Simulation summary

MS-B86bl run on CrTi₂Zr₂N₅ (space group #107), (110) surface plane, 8.7 Å thick (remark: not the ground state; doubtful: it includes the strain energy of another functional's geometry) finished: γ_surf = 1.04 J/m²